DFT results

With PBEsol (partly with r²SCAN force constants) + T-matrix and Boltzmann transport, we obtain for Li on the In site in ZnInGaO4 [R3m] (single-mode RTA at T = 300 K, ordered approximant, net defect charge -2 e, 1×10²⁶ defects/m³, e-ph scattering omitted) (remark: the same calculation in r2SCAN missed its lab check on dopants that give free carriers; the defect's scattering is probably a little low; the real, disordered material conducts heat much less well; rough, as an atom is too loosely held to be harmonic) a phonon frequency at 50% cumulative lattice thermal conductivity of 1.4 THz and a cutoff phonon mean free path for 50% accumulation of κ_lat of 230 nm.
Calculations on PH2(tBu) adsorbed on α-cristobalite SiO2(101) with 4.9 single silanols per nm² (0.61 intact molecules per nm²) with r²SCAN+rVV10 yield a distortion energy of the surface on adsorption of 0.14 eV, an adsorbate preparation energy of 0.02 eV, an interaction energy between the deformed adsorbate and the deformed surface of -0.76 eV and a non-local dispersion part of the adsorption energy of -0.26 eV.